Computed values

## ordered PbGe0.5Si1.5C3 [P31m, trigonal]
MACE-MPA-0 (machine-learned potential) results
bulk modulus: 182 GPa

## Cu4Zn2ZrGeS8 [Amm2, orthorhombic]
PET-MAD-S 1.6 (machine-learned potential) results
bulk modulus: 78 GPa

## CoIr [P4/mmm, tetragonal]
optB88-vdW results
bulk modulus: 277 GPa

## In6P5As [C222, orthorhombic]
PET-OMat-S (machine-learned potential) results
bulk modulus: 56 GPa

## ordered Cs0.75Rb0.25H [Pm-3m, cubic]
r²SCAN results
bulk modulus: 10 GPa

## Ti6V3WSi6 [P312, trigonal]
PET-MAD-S 1.6 (machine-learned potential) results
bulk modulus: 156 GPa

## Mg3AsP [Cmme, orthorhombic]
SevenNet-0 (machine-learned potential) results
bulk modulus: 54 GPa

## ScAl4InN6 [C2/m, monoclinic]
PET-MAD-S 1.6 (machine-learned potential) results
bulk modulus: 236 GPa

## IrCo2 [P-3m1, trigonal]
PBE results
bulk modulus: 237 GPa

## zinc blende BAs
GFN1-xTB (tight binding) results
bulk modulus: 158 GPa
experiment: bulk modulus = 148 GPa (cubic)

## InGaAlP3 [Cm]
PET-MAD-S 1.6 (machine-learned potential) results
bulk modulus: 74 GPa

## Pt6AgAu5 [I4mm]
EAM (force field) results
bulk modulus: 189 GPa

## ZrTaC2 [P4/mmm, tetragonal]
WC results
bulk modulus: 292 GPa

## HfZrMn4 [P63mc]
SevenNet-0 (machine-learned potential) results
bulk modulus: 170 GPa

## YInSc5N7 [Cm, monoclinic]
PET-MAD-S 1.6+D3(BJ) (machine-learned potential) results
bulk modulus: 186 GPa

## MgSn3O4 [I4mm]
SevenNet-0+D3(BJ) (machine-learned potential) results
bulk modulus: 26 GPa

## CuNi3Al4 [Im-3m]
EAM (force field) results
bulk modulus: 77 GPa

## ordered Sc0.5In0.125Ga0.375N [P2/m, monoclinic]
PBEsol results
bulk modulus: 176 GPa

## ordered Mg0.5Cd0.5Te [I-42d, tetragonal]
MACE-MPA-0 (machine-learned potential) results
bulk modulus: 33 GPa

## VFeB2 [Amm2, orthorhombic]
SevenNet-0 (machine-learned potential) results
remark: doubtful: it relaxed to a cell whose proportions differ from the given one's by over 8%
bulk modulus: 246 GPa

## ordered In0.5Ga0.5AlO3 [R3, rhombohedral]
r2SCAN+D4 results
bulk modulus: 226 GPa

## Hf4TiN5 [I4/mmm]
PET-MAD-S 1.6 (machine-learned potential) results
bulk modulus: 230 GPa

## Al3InP2AsSb [Pmm2]
PET-MAD-S 1.6+D3(BJ) (machine-learned potential) results
bulk modulus: 66 GPa

## ZrV2Si6 [C222]
MACE-MPA-0 (machine-learned potential) results
bulk modulus: 170 GPa

## NiAg3In8 [P422]
SevenNet-0 (machine-learned potential) results
bulk modulus: 52 GPa

## AgCuAl2 [R3m, rhombohedral]
SevenNet-0 (machine-learned potential) results
bulk modulus: 107 GPa

## Sc2Ga3AlN6 [P3m1, trigonal]
PET-MAD-S 1.6 (machine-learned potential) results
bulk modulus: 238 GPa

## ZB GaAs
PBE results
bulk modulus: 61 GPa
experiment: bulk modulus = 74.7 GPa

## ordered H2Mg0.5Cd0.5O2 [C2/m, monoclinic]
SevenNet-l3i5+D3(BJ) (machine-learned potential) results
bulk modulus: 59 GPa

## Hf4ZrNbC2N4 [Amm2, orthorhombic]
PET-OMAD-S (machine-learned potential) results
bulk modulus: 253 GPa

## PdNiSi2 [P21, monoclinic]
PET-OMat-S (machine-learned potential) results
bulk modulus: 157 GPa

## Sn3PbGe2Si2 [Fmm2, orthorhombic]
PET-OMAD-S (machine-learned potential) results
bulk modulus: 51 GPa